amorphous SiO2 with a methylated surface, used as a model of SiOCH, having 2.8 Si-CH3 and 1.4 OH per square nanometer, tricarbonyl(1,3-cyclohexadiene)ruthenium adsorbed on a full inhibitor layer of butylphosphonic acid (bound by BuPO3H2 + OH* → PC4H10O3* + H2O; 0.7 per nm²), 1.45 nm² surface unit cell
functional: r2SCAN+rVV10
remark: one patch of a glass that a learned potential made; the slab may have a lower form
shortest distance from the molecule's C to the surface's O: 2.98 Å
height of the precursor's Ru above the undisturbed layer's top heavy atom: 1.2 Å
net Bader charge of the adsorbed molecule: -0.01 e